1. Fe1 Li1 S1 Se1 (space group I2₁2₁2₁, no. 24): r2SCAN+rVV10 (remark: not the ground state; doubtful) DOS within ~0.2 eV of E_F 0.673 states/eV per atom
2. Cd1 Hf5 (space group P4/mmm, no. 123): AM05 DOS within ~0.2 eV of E_F 1.143 states/eV per atom
3. B1 Ga2 In1 Sb4 (space group Pm, no. 6): r2SCAN+D4 (remark: doubtful: the average over energy may be far from the value at the Fermi level itself, and can even change the other way) DOS within ~0.2 eV of E_F 0.039 states/eV per atom
4. O1 Se2 V1 Y1 (space group C2/m, no. 12), P = 10 GPa: r2SCAN+D3(BJ) DOS within ~0.2 eV of E_F 0.111 states/eV per atom, spin polarization ratio near the Fermi energy 82.08 %, maximum local spin moment 1.857 Bohr magnetons
5. Ba2ScZrO6 (space group Fm-3m): HISS DOS within ~0.2 eV of E_F 0.501 states/eV per atom
6. Cu1 Ni1 Rh1 (space group P3m1, no. 156): DFT-LDA DOS within ~0.2 eV of E_F 1.415 states/eV per atom, average electron speed at the Fermi level 2.558 10⁵ m/s, spin polarization ratio near the Fermi energy -17.01 %, maximum local spin moment 0.502 Bohr magnetons
7. Al4 Ir1 Ni2 Ru1 (space group Pmm2, no. 25): HSEsol DOS within ~0.2 eV of E_F 0.298 states/eV per atom
8. Al1 Cu1 Ru2 (space group R3̄m, no. 166), with the lattice vectors of Ru₂NiCu: DFT (r2SCAN) (remark: doubtful) DOS within ~0.2 eV of E_F 0.842 states/eV per atom
9. Sc1 Ti1 W4 (space group F4̄3m, no. 216): DFT (PBEsol) DOS within ~0.2 eV of E_F 0.721 states/eV per atom, Voigt–Reuss–Hill shear modulus 82.07 GPa, isotropic Young's modulus in the Voigt–Reuss–Hill (VRH) scheme 218.0 GPa, single-crystal elastic constant C11 296.7 GPa, single-crystal elastic constant C12 168.8 GPa, single-crystal elastic constant C44 96.94 GPa
10. Cd5 S2 Se1 Te2 (space group C2/m, no. 12): WC DOS within ~0.2 eV of E_F 0.166 states/eV per atom
11. C1 Ga1 Hf2 (space group R3̄m, no. 166): HISS DOS within ~0.2 eV of E_F 0.218 states/eV per atom, average electron speed at the Fermi level 6.897 10⁵ m/s, Voigt–Reuss–Hill shear modulus 107.4 GPa, isotropic Young's modulus in the Voigt–Reuss–Hill (VRH) scheme 261.0 GPa, single-crystal elastic constant C11 337.3 GPa, single-crystal elastic constant C12 71.76 GPa
12. Ag1 Au2 Zn1 (space group P4/mmm, no. 123), P = 9 GPa: DFT (PBEsol) DOS within ~0.2 eV of E_F 0.264 states/eV per atom, average electron speed at the Fermi level 10.63 10⁵ m/s
13. As2 Ca2 Mn3 O2 (space group I4̄m2, no. 119): hybrid DFT (HSE06) DOS within ~0.2 eV of E_F 0.125 states/eV per atom, spin polarization ratio near the Fermi energy -20.30 %, maximum local spin moment 4.282 Bohr magnetons
14. Al1 As5 Ga2 La2 (space group I4̄m2, no. 119), with the lattice vectors of In₂Ga₂AlAs₅: DFT (PBEsol) DOS within ~0.2 eV of E_F 0.088 states/eV per atom
15. Cu2 La1 Pt3 (space group P6/mmm, no. 191), with the lattice vectors of LaNi₃Cu₂: DFT-LDA DOS within ~0.2 eV of E_F 0.482 states/eV per atom
16. Ag2 Pb1 Te4 Zn1 (space group I4̄2m, no. 121), P = 3 GPa: PBEsol+D3(BJ) DOS within ~0.2 eV of E_F 0.310 states/eV per atom
17. fcc Ca (space group Fm3̄m, no. 225), [111] axis strained uniaxially by +1.5%: DFT-LDA DOS within ~0.2 eV of E_F 1.189 states/eV per atom, average electron speed at the Fermi level 3.043 10⁵ m/s, directionally averaged bare plasma frequency 3.071 eV, in-plane Drude plasma frequency 2.920 eV, ħω_p,c 3.352 eV, ⟨ρλ⟩ (orientational average) 13.58 10⁻¹⁶ Ω m²
18. Ga2 La1 Ni1 Rh1 (space group I4̄m2, no. 119): hybrid DFT (HSE06) DOS within ~0.2 eV of E_F 0.507 states/eV per atom, Voigt–Reuss–Hill shear modulus 46.71 GPa, isotropic Young's modulus in the Voigt–Reuss–Hill (VRH) scheme 121.7 GPa, single-crystal elastic constant C11 159.3 GPa, single-crystal elastic constant C12 87.65 GPa, single-crystal elastic constant C13 74.92 GPa
19. Cu1 Sc1 Zn1 Zr1 (space group P4mm, no. 99), with the lattice vectors of ScZrAuZn: r2SCAN+D3(BJ) DOS within ~0.2 eV of E_F 1.146 states/eV per atom, average electron speed at the Fermi level 2.035 10⁵ m/s
20. Ru2Si (space group P-62m), on the lattice of Pd2Si: mBEEF DOS within ~0.2 eV of E_F 0.724 states/eV per atom, spin polarization ratio near the Fermi energy -33.38 %, maximum local spin moment 0.742 Bohr magnetons
21. CaSnZnSb2 (space group Cmc21): optB88-vdW DOS within ~0.2 eV of E_F 0.187 states/eV per atom
22. HfRhPtMg (space group I-4m2): LDA (VWN) DOS within ~0.2 eV of E_F 0.334 states/eV per atom, average electron speed at the Fermi level 6.241 10⁵ m/s
23. NiAs-type TiS: AM05 DOS within ~0.2 eV of E_F 0.647 states/eV per atom, average electron speed at the Fermi level 2.675 10⁵ m/s
24. Fe4 Hf1 Si3 (space group P4/mmm, no. 123), (001) in-plane biaxial strain of -2%: SCAN (remark: doubtful: the average over energy may be far from the value at the Fermi level itself, and can even change the other way) DOS within ~0.2 eV of E_F 0.270 states/eV per atom